Calculated properties

ZrTa2SiC4 (No. 156) by PBEsol => K0 190 GPa